Simulation summary

the gas-phase dissociative electron attachment e⁻ + S(OMe)2 → S(OMe)⁻ + OCH3 was studied in ωB97M-V//ωB97X-D3(BJ) (remark: not checked against measurements), where its thermochemical threshold energy at 0 K equals 1.05 eV. Within ωB97M-V//ωB97X-D3(BJ), the gas-phase dissociative electron attachment e⁻ + NbFCl3 → NbCl3 + F⁻ (remark: not checked against measurements) is found to have a thermochemical threshold energy at 0 K of 2.21 eV. Within PBE0-D3(BJ)//ωB97X-D3(BJ), the production of NH2⁻ plus InF2 by dissociative attachment of a free electron to vapor-phase InF2(NH2) (remark: not checked against measurements) is found to have a thermochemical threshold energy at 0 K of 2.21 eV. Within r2SCAN-D4//ωB97X-D3(BJ), the gas-phase ion-pair formation e⁻ + MoEt → Mo⁺ + C2H5⁻ + e⁻ (remark: not checked against measurements) is found to have a thermochemical threshold energy at 0 K of 9.65 eV. the gas-phase dissociative ionization e⁻ + AlF3(SMe2) → AlF2(SMe2) + F⁺ + 2 e⁻ was studied in PBE0-D3(BJ)//ωB97X-D3(BJ) (remark: not checked against measurements), where its thermochemical threshold energy at 0 K equals 24.19 eV. the gas-phase dissociative ionization e⁻ + SiFClI2 → SiClI2 + F⁺ + 2 e⁻ was studied in r2SCAN-D4//ωB97X-D3(BJ) (remark: not checked against measurements), where its thermochemical threshold energy at 0 K equals 23.65 eV. the gas-phase dissociative ionization e⁻ + Cu(acac)(N2) → Cu(acac) + N2⁺ + 2 e⁻ (acac: acetylacetonato) was studied in PBE0-D3(BJ)//ωB97X-D3(BJ) (remark: not checked against measurements), where its thermochemical threshold energy at 0 K equals 16.56 eV. the gas-phase ion-pair formation e⁻ + NiCl2(NMe3) → NiCl2⁻ + NMe3⁺ + e⁻ was studied in ωB97M-V//ωB97X-D3(BJ) (remark: not checked against measurements), where its thermochemical threshold energy at 0 K equals 6.15 eV.